| Formula | Symmetry | Case | Method | Remark | Result |
|---|---|---|---|---|---|
| In$_2$Al$_5$P$_2$As$_5$ | Cm | neutral P-on-As antisite (site 3 of 5), calculated in a cell of 42 atoms | r2SCAN meta-GGA | - | mean outward relaxation of the nearest neighbours around the defect -0.060 Å; maximum displacement of a host atom from its unrelaxed position 0.064 Å |
| Hf$_2$Zr$_5$C$_7$ | R$\bar{3}$m | neutral Zr-site vacancy (site 3 of 3), calculated in a cell of 42 atoms | r2SCAN meta-GGA | - | mean outward relaxation of the nearest neighbours around the defect 0.137 Å; maximum displacement of a host atom from its unrelaxed position 0.143 Å |
| Co$_2$N | Pbcn | neutral N-site vacancy, calculated in a cell of 24 atoms | DFT (PBEsol) | - | mean outward relaxation of the nearest neighbours around the defect -0.030 Å; maximum displacement of a host atom from its unrelaxed position 0.082 Å |
| Au$_4$GeP$_{10}$ | R3m | neutral Au-site vacancy (4-fold site), calculated in a cell of 30 atoms | r2SCAN meta-GGA | - | mean outward relaxation of the nearest neighbours around the defect -0.133 Å; maximum displacement of a host atom from its unrelaxed position 0.147 Å |
| Zr$_2$Cu$_2$GeSiP$_2$ | P$\bar{4}$m2 | neutral Ge-on-Si antisite, calculated in a cell of 32 atoms | r2SCAN meta-GGA | - | mean outward relaxation of the nearest neighbours around the defect 0.022 Å; maximum displacement of a host atom from its unrelaxed position 0.031 Å |
| HgC$_4$N$_2$H$_4$Br$_2$ | C2/m | neutral C-on-N antisite, calculated in a cell of 26 atoms | r2SCAN+D3(BJ) | - | mean outward relaxation of the nearest neighbours around the defect 0.039 Å; maximum displacement of a host atom from its unrelaxed position 0.146 Å |
| LaNi6Si4 | P-6m2 | neutral Ni vacancy (12-fold site), 33-atom cell | r2SCAN meta-GGA | - | mean outward relaxation of the nearest neighbours around the defect -0.011 Å; maximum displacement of a host atom from its unrelaxed position 0.105 Å |
| Ca$_3$AuIn$_3$Ge$_2$ | P31m | neutral In-site vacancy, calculated in a cell of 27 atoms | r2SCAN meta-GGA | - | mean outward relaxation of the nearest neighbours around the defect -0.030 Å; maximum displacement of a host atom from its unrelaxed position 0.171 Å |
| BiInSb$_6$Te$_{12}$ | P1 | neutral Sb-site vacancy (site 1 of 6), calculated in a cell of 40 atoms | r2SCAN+D3(BJ) | - | mean outward relaxation of the nearest neighbours around the defect -0.061 Å; maximum displacement of a host atom from its unrelaxed position 0.264 Å |
| Ga$_4$Al$_4$P$_7$As | P1 | neutral Ga-site vacancy (site 3 of 4), calculated in a cell of 32 atoms | r2SCAN meta-GGA | - | mean outward relaxation of the nearest neighbours around the defect -0.022 Å; maximum displacement of a host atom from its unrelaxed position 0.112 Å |
| LaYRh$_2$Ge$_4$ | C2/m | neutral Rh-site vacancy, calculated in a cell of 32 atoms | r2SCAN meta-GGA | - | mean outward relaxation of the nearest neighbours around the defect 0.021 Å; maximum displacement of a host atom from its unrelaxed position 0.229 Å |
| Ga$_4$AsSb$_3$ | P$\bar{4}$m2 | neutral Sb-on-Ga antisite (next to 2 As and 2 Sb), calculated in a cell of 32 atoms | r2SCAN meta-GGA | - | mean outward relaxation of the nearest neighbours around the defect 0.243 Å; maximum displacement of a host atom from its unrelaxed position 0.283 Å |
| Sn4SiGe5 | Cm | neutral Si-on-Ge antisite (site 5 of 5), 30-atom cell | r2SCAN meta-GGA | - | mean outward relaxation of the nearest neighbours around the defect -0.039 Å; maximum displacement of a host atom from its unrelaxed position 0.040 Å |
| Zr$_4$VC$_2$N$_3$ | Imm2 | neutral C-on-N antisite (site 3 of 3), calculated in a cell of 30 atoms | r2SCAN meta-GGA | - | mean outward relaxation of the nearest neighbours around the defect -0.015 Å; maximum displacement of a host atom from its unrelaxed position 0.026 Å |
| ZrSnS2Se2 | Cc | neutral S vacancy (3-fold site), 24-atom cell | r2SCAN meta-GGA | - | mean outward relaxation of the nearest neighbours around the defect 0.161 Å; maximum displacement of a host atom from its unrelaxed position 0.479 Å |
| Sr$_2$Mg$_3$GaSn$_4$ | P$\bar{4}$m2 | neutral Ga-on-Sn antisite (site 2 of 3), calculated in a cell of 30 atoms | r2SCAN meta-GGA | - | mean outward relaxation of the nearest neighbours around the defect -0.127 Å; maximum displacement of a host atom from its unrelaxed position 0.141 Å |
| WVS2Se2 | P3m1 | neutral vacant selenium site (Va(Se)) (site 2 of 4), calculated in a cell of 36 atoms | r2SCAN+D3(BJ) | - | mean outward relaxation of the nearest neighbours around the defect -0.084 Å; maximum displacement of a host atom from its unrelaxed position 0.094 Å |
| CePtAl$_4$Ge$_2$ | R$\bar{3}$m | neutral Ce-on-Al antisite (4-fold site), calculated in a cell of 32 atoms | DFT (PBEsol) | - | mean outward relaxation of the nearest neighbours around the defect 0.178 Å; maximum displacement of a host atom from its unrelaxed position 0.218 Å |
| ScCr2Pd9 | P4/mmm | neutral Pd vacancy (site 3 of 4), 48-atom cell | r2SCAN meta-GGA | not the ground state | mean outward relaxation of the nearest neighbours around the defect -0.047 Å; maximum displacement of a host atom from its unrelaxed position 0.079 Å |
| Mg$_3$Pd$_4$Al | I4/mmm | neutral Pd-on-Mg antisite (14-fold site), calculated in a cell of 32 atoms | r2SCAN meta-GGA | doubtful: a label or description may not fit the structure that was computed | mean outward relaxation of the nearest neighbours around the defect 0.002 Å |
| Fe$_6$Co$_2$PdNi$_3$ | P2/m | neutral Ni-on-Fe antisite (next to 3 Co, 4 Fe, 3 Ni and 2 Pd), calculated in a cell of 24 atoms | DFT (PBEsol) | - | mean outward relaxation of the nearest neighbours around the defect -0.015 Å; maximum displacement of a host atom from its unrelaxed position 0.045 Å |
| TaSn$_2$SSe$_5$ | P3m1 | neutral S-on-Se antisite (site 2 of 5), calculated in a cell of 36 atoms | r2SCAN+D3(BJ) | - | mean outward relaxation of the nearest neighbours around the defect -0.021 Å; maximum displacement of a host atom from its unrelaxed position 0.026 Å |
| Cm3CdO4 | R-3m | neutral Cd vacancy, 32-atom cell | DFT (PBEsol) | - | mean outward relaxation of the nearest neighbours around the defect 0.039 Å; maximum displacement of a host atom from its unrelaxed position 0.226 Å |
| Hf2Nb2CN2 | Imm2 | neutral N vacancy (site 1 of 2), 35-atom cell | r2SCAN meta-GGA | - | mean outward relaxation of the nearest neighbours around the defect 0.055 Å; maximum displacement of a host atom from its unrelaxed position 0.069 Å |
| Au$_{14}$CuIn | Amm2 | neutral Au-site vacancy (site 4 of 7), calculated in a cell of 32 atoms | r2SCAN meta-GGA | - | mean outward relaxation of the nearest neighbours around the defect -0.055 Å; maximum displacement of a host atom from its unrelaxed position 0.111 Å |
| Hf$_3$PtAl$_3$Ge$_2$ | P31m | neutral Hf-site vacancy, calculated in a cell of 27 atoms | r2SCAN meta-GGA | - | mean outward relaxation of the nearest neighbours around the defect -0.015 Å; maximum displacement of a host atom from its unrelaxed position 0.110 Å |
| Mo$_3$RuFe$_8$ | P3m1 | neutral Mo-site vacancy (next to 12 Fe, 1 Mo and 3 Ru), calculated in a cell of 36 atoms | r2SCAN meta-GGA | - | mean outward relaxation of the nearest neighbours around the defect -0.006 Å; maximum displacement of a host atom from its unrelaxed position 0.051 Å |
| MnRh$_2$In | P4/mmm | neutral In-on-Rh antisite, biaxially strained by -1% in the (001) plane, cell of 32 atoms | DFT (PBEsol) | - | mean outward relaxation of the nearest neighbours around the defect 0.038 Å; maximum displacement of a host atom from its unrelaxed position 0.117 Å |
| LuPd$_2$Si$_2$ | I4/mmm | neutral Pd-site vacancy, calculated in a cell of 25 atoms | r2SCAN meta-GGA | - | mean outward relaxation of the nearest neighbours around the defect -0.101 Å; maximum displacement of a host atom from its unrelaxed position 0.101 Å |
| BaSi$_2$ | P4$_3$32 | neutral Si-site vacancy, calculated in a cell of 48 atoms | r2SCAN meta-GGA | - | mean outward relaxation of the nearest neighbours around the defect 0.079 Å; maximum displacement of a host atom from its unrelaxed position 0.577 Å |
| TaNb2MoS8 | P-6m2 | neutral S vacancy (site 4 of 4), 48-atom cell | r2SCAN+D3(BJ) | - | mean outward relaxation of the nearest neighbours around the defect 0.180 Å; maximum displacement of a host atom from its unrelaxed position 0.438 Å |
| CrNi$_3$ | P6$_3$/mmc | neutral Ni-site vacancy, calculated in a cell of 24 atoms | r2SCAN meta-GGA | - | mean outward relaxation of the nearest neighbours around the defect -0.024 Å; maximum displacement of a host atom from its unrelaxed position 0.083 Å |